{"compound": "clean W(110) surface", "system": "reaction Ru(tmm)(CO)3 → Ru(tmm)(CO)3* (between the inhibitors; Ru(tmm)(CO)3 = tricarbonyl(trimethylenemethane)ruthenium) at a full inhibitor layer of butanal (bound by butanal → C4H7O* + ½ H2; 4.0 per nm²), less one molecule per cell,, surface cell area 1.48 nm²", "method": "optB88-vdW//r2SCAN+rVV10", "remark": "not checked against measurements; the inhibitors move aside, over an unknown barrier; the top may be a constrained point on the way into the layer", "ΔETS (vs. separated reactants) [eV]": 0.55, "activation energy from the adsorbed state [eV]": 1.57}